Simulation summary

Compound  Symmetry  Functional  Result
Sc2BiS  R-3m  SevenNet-l3i5 (machine-learned potential)  elastic modulus C44 26.46 GPa; Hill-averaged Poisson ratio 0.349; longitudinal wave speed cL in a polycrystal 4.408 km s⁻¹; transverse wave speed cT in a polycrystalline solid 2.121 km s⁻¹; ΘD (elastic) 252.2 K
SrPtCu4  No. 187  PET-OMat-S (machine-learned potential)  elastic modulus C44 45.70 GPa; Hill-averaged Poisson ratio 0.322; longitudinal wave speed cL in a polycrystal 4.106 km s⁻¹; transverse wave speed cT in a polycrystalline solid 2.104 km s⁻¹; ΘD (elastic) 274.8 K
Al4TeSe2S  P3m1  SevenNet-l3i5+D3(BJ) (machine-learned potential)  elastic modulus C44 5.26 GPa; Hill-averaged Poisson ratio 0.279
YbPt5  No. 191  PET-OMat-S (machine-learned potential)  elastic modulus C44 72.15 GPa; Hill-averaged Poisson ratio 0.323; longitudinal wave speed cL in a polycrystal 4.068 km s⁻¹; transverse wave speed cT in a polycrystalline solid 2.080 km s⁻¹; ΘD (elastic) 263.6 K
Ba3LaCu4  No. 123  PET-OMat-S (machine-learned potential)  elastic modulus C44 9.32 GPa; Hill-averaged Poisson ratio 0.326; longitudinal wave speed cL in a polycrystal 2.755 km s⁻¹; transverse wave speed cT in a polycrystalline solid 1.400 km s⁻¹; ΘD (elastic) 151.8 K
Hf5CN4  No. 166  MACE-MPA-0 (machine-learned potential)  elastic modulus C44 161.0 GPa; Hill-averaged Poisson ratio 0.268; longitudinal wave speed cL in a polycrystal 5.921 km s⁻¹; transverse wave speed cT in a polycrystalline solid 3.335 km s⁻¹; ΘD (elastic) 485.2 K
Ti3WCu2  No. 123  PET-MAD-S 1.6 (machine-learned potential)  elastic modulus C44 62.08 GPa; Hill-averaged Poisson ratio 0.375; longitudinal wave speed cL in a polycrystal 4.664 km s⁻¹; transverse wave speed cT in a polycrystalline solid 2.087 km s⁻¹; ΘD (elastic) 285.2 K
Mg2Ga2O2Se3  P-3m1  optPBE-vdW  elastic modulus C44 9.67 GPa; Hill-averaged Poisson ratio 0.354